DFT (r2SCAN) predicts that fluorine on the oxygen site (F_O) in α-Al2O3 (No. 167) (q = -1) has a Bader charge of one Al atom 4.6 Å from the defect center of 2.50 e.